Computed values

formula  symmetry  functional  remark  result
Ga4Ti7O16  R-3m  r²SCAN  the magnetic order is undecided  net magnetic moment μ 0.04 μB/atom
MoVCuTeO8  P-1, triclinic  HSE06  -  calculated bandgap 1.94 eV